Pt₂S₃Se, Te-for-S substitution (Te_S) (site 1 of 3) in a sheet, 5.56% Te doping by r2SCAN (remark: doubtful) => electron affinity (EA) 4.41 eV
NaTaBr₆ (space group C2/m, monoclinic), freestanding sheet, 2-layer slab by rVV10 => electron affinity (EA) 5.13 eV